1. the aqueous cleavage of the Si-O bond of Si(CH3)(OH)2-OSiH3 (a cluster model of a low-k organosilicate) by NH2O⁻, 3 further explicit waters, etchant at 1 mol/L, associative path: PBE0-D3(BJ)/SMD//B3LYP-D4 (remark: this method missed its lab check; the change with temperature is unreliable) common logarithm of the transition-state theory (TST) rate per bond per second in 1 molar etchant at 80 °C 3.0
2. H2O2 adsorbed on Si(111), with one CH3 on each top Si atom, coverage 0.87 per nm², intact: r²SCAN+rVV10 (remark: at best metastable, as a reacted form is lower in r2SCAN+rVV10) deformation energy of the surface 0.01 eV, distortion energy of the adsorbate, E_dist,ads 0.00 eV, E_int between the deformed adsorbate and surface -0.22 eV, non-local van der Waals contribution to the adsorption energy -0.09 eV, change in zero-point energy upon adsorption 0.03 eV, ω_max of the adsorbate (harmonic) 3745 cm^-1
3. elementary step AlHCl* + * → AlCl* + H* on Ru(0001): optB88-vdW//rev-vdW-DF2 (remark: this method puts whole depositions too far uphill) ΔE_r (each adsorbed species calculated separately) -0.05 eV
4. m-phase ZrO2 with P21/c symmetry, coherent with the (001) plane of the polar phase at -3% biaxial strain, in its own most stable orientation: HSE06 on r²SCAN+rVV10 geometries (remark: not checked against measurements) calculated electronic band gap 5.3 eV
5. low-cristobalite SiO2 (101) facet terminated by single silanols at 4.9/nm², Cl atom (in Cl3HMo; bonded to Mo; accepting 2 H bonds from O; one of 3 alike) of the adsorbed product of the step O-MoCl4* + AlHMe2 → O-MoHCl3* + AlMe2Cl (earlier: MoCl5 binds at O-H and loses Cl as HCl), coverage = 0.61/nm2: r²SCAN+rVV10 (remark: the product may have lower forms) bond length d(Cl-Mo) 2.34 Å, minimum H-to-acceptor distance in H-bonds accepted from oxygen donors 2.38 Å, height h above the top non-H atom of the adsorbate-free slab 2.1 Å
6. dissociation of cyclo[CH2CH2CHCHCH]* into CpH* and H* on the Ni(111) surface: RPBE//rev-vdW-DF2 forward activation barrier from the adsorbed reactant 0.50 eV
7. Mo2N(001) slab (β phase, Mo/N termination) with (CH3)3CNH adsorbed: r²SCAN+rVV10//rev-vdW-DF2 (remark: the same calculation in rev-vdW-DF2 missed its lab check) formation energy taking CH4(g), NH3(g) and H2(g) as reference states 1.40 eV
8. indium gallium zinc oxide (P2/m), pair made of a substitutional nitrogen impurity at the oxygen site and a substitutional nitrogen impurity at the oxygen site (N_O–N_O), ordered cation distribution, stable (not metastable) configuration for each charge state: HSE06 (remark: the supercell may bias an open shell's anisotropy; not checked against measurements) lowest of the three principal elastic dipole components, charge +1, Fermi level pinned to the VBM (positive = lattice dilation) -5.7 eV, intermediate principal value of the force dipole tensor (elastic dipole, positive for dilation of the crystal) in the +1 charge state, E_F at the valence band top -1.0 eV, largest principal value of the elastic dipole tensor in charge state +1 with the Fermi level at the VBM (positive for lattice expansion) 16.9 eV
9. gas-phase ion-pair formation e⁻ + BH2(SMe) → BH(SMe)⁺ + H⁻ + e⁻: PBE0-D3(BJ)//ωB97X-D3(BJ) (remark: not checked against measurements) E_th (thermochemical, 0 K) 10.91 eV
10. gaseous WOCl4(SMe2), name: tetrachloro(dimethyl sulfide)oxotungsten: binary-encounter-Bethe (BEB) theory on Hartree-Fock orbitals with an ωB97M-V threshold (remark: not checked against measurements; Hartree-Fock's electronic state may differ from DFT's) σ_ion (total, electron impact, 10 eV) 0.0426 Å², σ_ion (total, electron impact, 12 eV) 0.405 Å², σ_ion (total, electron impact, 15 eV) 2.52 Å², σ_ion (total, electron impact, 20 eV) 8.22 Å², σ_ion (total, electron impact, 30 eV) 16.6 Å², σ_ion (total, electron impact, 50 eV) 23.8 Å²
11. cubic boron monoarsenide, substitutional molybdenum impurity at the boron site (Mo_B), net charge -1 e: r2SCAN isotropic on-site force constant of Mo 27.1 eV/Å²
12. O-substituted wurtzite Ga0.75Sc0.25N (anion-site fraction 12.5%) with compensating cation vacancies (cation-site fraction 4.17%), zero external stress, random alloy modelled by one Ga34Sc12N42O6 SQS, no domain walls: HSE06 (remark: not checked against measurements) elastic constant C11 279 GPa, elastic constant C12 130 GPa, elastic constant C13 104 GPa, elastic constant C33 245 GPa, elastic constant C44 79 GPa
13. rutile-phase TiO2 containing 2 Sc in place of Ti and 1 vacant O site per 8 formula units, epitaxial (110) film at 0% biaxial strain, lowest in energy of the configurations tested, Imm2, referred to ideal rutile axes, a ≤ b, mechanically clamped monodomain at 0 K: PBEsol (remark: the same calculation in r2SCAN+rVV10 missed its lab check; for one orientation of the dopants; r2SCAN+rVV10 missed a lab check of how strain shifts anatase's soft mode; undoped rutile TiO2 comes out much too soft) induced out-of-plane polarisation at a field of 1 MV/cm, in the softer sense 1.64 μC/cm2, stored energy density U (E = 1 MV/cm, out of plane, softer polarity) 0.82 J/cm³
14. oxygen vacancy in amorphous mixed Ga–Zn oxide, metal ratio Ga:Zn = 1:5, 150-atom supercell, sample 7, E_F at the CBM, referenced to ½O2: DD-PBE0 (remark: a learned potential made the glass; not checked against measurements) lowest defect formation energy over all sites, charge state 0 2.76 eV
15. gas-phase dissociation GeH2Et → GeH2 + C2H5: CCSD(T)//ωB97X-D3(BJ) (remark: not checked against measurements) bond dissociation energy D_0 2.01 eV
16. corundum-type gallia, substitutional molybdenum impurity at the gallium site (Mo_Ga), +3 charge state, excluding phonon scattering by free carriers, isotropic average: PBEsol (partly with r²SCAN force constants) + T-matrix and Boltzmann transport (remark: the same calculation in r2SCAN missed its lab check on dopants that give free carriers; the defect's scattering is probably a little low; the change in the bonds probably reaches beyond the atoms calculated) lattice contribution to the thermal conductivity at 300 K with 1 × 10¹⁷ defects per cm³ 15.2 W/(m·K), phononic thermal conductivity at 300 K with 1 × 10¹⁸ defects per cubic centimeter 15.2 W/(m·K), lattice thermal conductivity (LTC) with 1 × 10^19 defects/cm^3 at T = 300 K 14.8 W/(m·K), lattice heat conductivity for 1 × 10²⁰ defects per cubic centimetre at 300 K 12.4 W/(m·K), 300 K lattice thermal conductivity at a defect density of 1E21 cm-3 6.99 W/(m·K)
17. aqueous-phase Si-N cleavage by HF + H3PO4 in Si(NH2)2F-NHSiH3 (SiN cluster model), 3 additional explicit water molecules, 1 M preassociated etchant, associative pathway: LC-ωPBE-D3(BJ)/SMD//B3LYP-D4 (remark: this method missed its lab check) fourth transition-state free energy with respect to infinitely separated reactants (2 hydrogen transfers, 25 °C) -76.8 kJ mol⁻¹, ΔG for forming the fourth intermediate, an adduct, from the isolated reactants at 25 °C -124.0 kJ mol⁻¹, Gibbs energy at 25 °C of the fifth transition state, in which the silicon–nitrogen bond breaks, measured from the separate reactants -79.1 kJ mol⁻¹, Gibbs free energy of the product complex relative to the separated reactants at 25 °C -103.9 kJ mol⁻¹
18. near-interface V_O at the 4H-SiC(0001)/Al2O3 interface, interface 2, 4H-SiC (000-1) (C face)/amorphous Al2O3, d = 4.3 Å into the Al2O3, site bonded to 3 Al atoms: HSE06 (remark: one site in one model; not converged with the cell's size; a lower structure may be missing; this method missed its lab check) spacing of the (q/q−1) and (q+1/q) charge transition levels, U_eff = ε(q/q−1) − ε(q+1/q), at q = +1 -0.12 eV
19. amorphous In-Ga-Zn oxide (In:Ga:Zn = 4:2:3), Zn atom (neighbours O at 1.87, 1.93, 2.01 and 2.03 Å; nearest metal Zn at 2.97 Å; 4.43 Å from the defect) at an O vacancy (charge +1; the missing O was bonded to 1 In, 1 Ga and 1 Zn; nearest metals Ga at 1.7 Å, In at 2.3 Å, Zn at 2.4 Å, In at 2.9 Å and Zn at 3.2 Å): LAK on r²SCAN geometries (remark: a learned potential made the glass; it may ionize in a larger cell; this form is never the stable one in HSE06) atomic s spin population ρ_s in the PAW sphere 0.003 electrons, p-electron spin moment of the atom within its PAW sphere 0.002 electrons, l = 2 spin population in the atom's PAW augmentation sphere 0.002 electrons
20. a regular Al-O bond near the interface of amorphous Al2O3 on amorphous InGa3Zn2O8, 0.1 Å into the amorphous InGa3Zn2O8 from interface 1, total charge 0, reaction: among the atoms of Al-O + H2, a step that breaks In-O and H-H and forms In-H, Zn-O and O-H: HSE06 + transition-state theory with a kT/h prefactor (remark: one path at one site in one model; a more direct path may be much lower; not checked against measurements) log10(k_forward [s⁻¹]), ZPE included, at 125 °C 1.9, log10(k_forward [s⁻¹]), ZPE included, at 400 °C 6.6
21. dissociation of adsorbed H2 into 2 adsorbed H atoms on Rh(111) at an O precoverage of 9.9 nm⁻², A = 1.01 nm²: RPBE//rev-vdW-DF2 (remark: the layer rearranges into a higher form than its reference, and a lower one may exist; the search may have missed a lower arrangement of the layer; getting through the layer probably has a higher barrier) forward activation barrier from the adsorbed reactant 0.71 eV, reverse E_a relative to isolated adsorbed products 0.45 eV, transition-state energy relative to the gas-phase reactant 0.72 eV
22. polar orthorhombic (Pca21) Hf0.5Zr0.5O2 with uncompensated vacancies on 1.56% of the O sites, (111) film at 0% biaxial strain, one quasi-random Hf16Zr16O63 cell: PBEsol (remark: not checked against measurements) a 5.240 Å, lattice parameter b 5.037 Å, c lattice parameter 5.048 Å
23. bcc Mo(211) under a thin melt-quenched Ta layer, surface cell of 146 Å², layer of 25 atoms/nm², ensemble average over 2 samples: PBEsol + Boltzmann transport (remark: the same calculation in r2SCAN missed its lab check; a learned potential made the layer; so thin a layer can crystallize, which makes the result depend on the cell) diffuse scattering fraction 1 - p (0 for specular scattering) 0.697, (ρ_film − ρ_0)·t/2 for a thick film with two identical surfaces, averaged over current directions 7.76 μΩ cm nm, Δρ·d per surface, thick-film limit, I ∥ [1-1-1] 6.36 μΩ cm nm, Δρ·d per surface, thick-film limit, I ∥ [01-1] 9.16 μΩ cm nm
24. two-atom system of uncharged F and Sc in free space, lowest electronic state found, relative to the separated-atom limit: scalar-relativistic Hartree-Fock (remark: not checked against measurements) two-body interaction energy at 1.5 Å separation -1.934 eV
25. HfO2 (Pca21), C on O's site next to Ti on Hf's site, in its lowest form at each charge: DD-r²SCAN (remark: not checked against measurements) lowest of the three principal elastic dipole components, charge +2, Fermi level pinned to the VBM (positive = lattice dilation) -6.9 eV, intermediate principal value of the force dipole tensor (elastic dipole, positive for dilation of the crystal) in the +2 charge state, E_F at the valence band top 0.3 eV, largest principal value of the elastic dipole tensor in charge state +2 with the Fermi level at the VBM (positive for lattice expansion) 5.5 eV
26. SiO2/Si3N4 interface, added Cl atom (bonded to 1 Si at 2.02 Å; 1.0 Å into the amorphous SiO2 from the interface) at a Si dangling bond (backed by two N and one O) with added Cl (charge 0; 0.1 Å into the amorphous SiO2 from the interface) in a stack: HSE06 ΔSCF (remark: atoms' shifts narrowly missed their lab check; one small model of the interface) Cl 2p3/2 core level to amorphous Si3N4 VBM energy separation (calibrated to one measured peak) 197.79 eV
27. elementary step N2H4* → NH2NH* + H* on Mo(110) precovered with 2.3 cyclopentadienyl groups per nm², A = 1.75 nm²: RPBE//rev-vdW-DF2 (remark: the barrier may be too high, as the path starts above the reactants' lowest state) forward activation barrier from the adsorbed reactant 0.73 eV, reverse E_a relative to isolated adsorbed products 2.01 eV
28. aqueous conversion of [Zn(C2H8N2)(OH)(H2O)2]⁺ (distorted trigonal bipyramidal, singlet, ligand bound by 2 amine N) to [Zn(C2H8N2)(OH)(H2O)]⁺ (tetrahedral, singlet, ligand bound by 2 amine N), balanced by liquid water; ligand, in any protonation state: ethylenediamine: PBE0-D3(BJ)/SMD//B3LYP-D4 with no outer waters (remark: not checked against measurements) ΔG⦵ at 25 °C -9.6 kJ mol⁻¹
29. hafnium zirconate (Pc), pair made of a substitutional yttrium impurity at the zirconium site and hydrogen in an interstitial position (Y_Zr–H_i), polar orthorhombic phase, Hf and Zr in alternate (001) planes, charge 0, C1 symmetry, local vibrational mode: the 2nd highest of 3, a bend or wag of H across its bond to O: r2SCAN harmonic wavenumber 958 cm^-1, harmonic LVM frequency with one ¹⁶O located 0.97 Å from the defect H replaced by ¹⁸O 955 cm^-1
30. gas-phase abstraction Ni(acac)2 + H → Ni(CH3C(O)CHC(CH2)O)(acac) + H2, acac: acetylacetonate: ωB97X-D3(BJ) (remark: a ground state's spin is unsure) S(products) − S(reactants) at 298 K and 1 bar 15.8 J/(mol K), ΔZPE_rxn -8.5 kJ mol⁻¹
31. β-Si3N4(0001) with surface densities of 6.0 nm⁻² for NH2 and 6.0 nm⁻² for NH, gain peak (mostly the antisymmetric C-H stretch of CH3 bonded to N) in the infrared difference spectrum (after less before, reacting groups only, field normal to the surface, 20 cm-1 line width) of the step N-H* + HfCp(NMe2)3 → N-Hf(C5H5)(NMe2)2* + HNMe2, simulation cell of 1.5 nm²: r²SCAN+rVV10 (remark: not checked against measurements; the product may have lower forms) IR intensity increase ΔI per cell, as one line of the same peak height 26 km/mol
32. gas-phase reaction Nb(OMe)5 + NH3 → Nb(NH2)(OMe)4 + MeOH: CCSD(T)//PBE0-D3(BJ) (remark: not checked against measurements) reaction enthalpy at 298 K 47.1 kJ mol⁻¹